{"formula": "Fe₃PdP₄", "sg": "Pm", "xc": "r2SCAN meta-GGA", "minimum Fe–P interatomic distance [Å]": 2.14, "minimum Pd–P interatomic distance [Å]": 2.31}